Computed values

Q: What does HSE06 + transition-state theory with a kT/h prefactor give for a Si dangling bond (backed by two O and one Si) near the interface of SiO2 on Si(111) (1.4 Å into the amorphous SiO2 from interface 1, total charge 0, reaction: Si• + NH3 → Si-NH2 + H) (remark: one path at one site in one model; the bonds that change differ from those named; the released atom ends up bonded, not free; only one step of a longer route, starting from an intermediate; not checked against measurements)?
A: The log10 of the reverse-reaction rate per second with zero-point vibrational energy correction, 125 °C is 9.9 and the log10 of the reverse-reaction rate per second with zero-point vibrational energy correction, 400 °C is 11.3.